Q: What does DFT (r2SCAN) give for BaYAuS3 in Cmcm?
A: The electrons per atom (filled shells, Ba 5p) is 6.0, the band centre from the valence band top (filled shells, Ba 5p) is -12.76 eV, the electrons per atom (filled shells, Y 4d) is 1.8, the electrons per atom (filled shells, Au 5d) is 9.6, the band centre from the valence band top (filled shells, Au 5d) is -3.70 eV and the electrons per atom (filled shells, S 3p) is 5.0.

Task: estimate the DFT (r2SCAN) result for TiVP2 in P-3m1.
Answer: electrons per atom (filled shells, Ti 3d) 2.9, band centre from the Fermi level (filled shells, Ti 3d) -2.50 eV, electrons per atom (filled shells, V 3d) 3.9, band centre from the Fermi level (filled shells, V 3d) -2.13 eV, electrons per atom (filled shells, P 3p) 3.8 and band centre from the Fermi level (filled shells, P 3p) -3.69 eV

Q: What does DFT (r2SCAN) give for Ni3Al2 in P63/mmc?
A: The electrons per atom (filled shells, Ni 3d) is 8.9, the band centre from the Fermi level (filled shells, Ni 3d) is -2.10 eV, the electrons per atom (filled shells, Al 3p) is 2.2 and the band centre from the Fermi level (filled shells, Al 3p) is -3.81 eV.

Task: estimate the r2SCAN+U result for MoW2YO8 in P2/c.
Answer: electrons per atom (filled shells, Y 4d) 1.1, band centre from the valence band top (filled shells, Y 4d) -4.97 eV, electrons per atom (filled shells, W 5d) 3.2, band centre from the valence band top (filled shells, W 5d) -5.02 eV, electrons per atom (filled shells, Mo 4d) 4.0 and band centre from the valence band top (filled shells, Mo 4d) -3.20 eV